First-principles data

With r2SCAN, we obtain for Ni3Pt2B2 (C2/c) a volume of 10.7 Å³ per atom.
With r2SCAN with independent particles and r2SCANh's gap, at long wavelengths, we obtain for Ba3ZnTiWO9 (P3m1) (gap: own, wavelength: 589, thickness: 500) a long-wave refractive index by independent particles of 2.168 and a long-wave birefringence by independent particles of 0.034.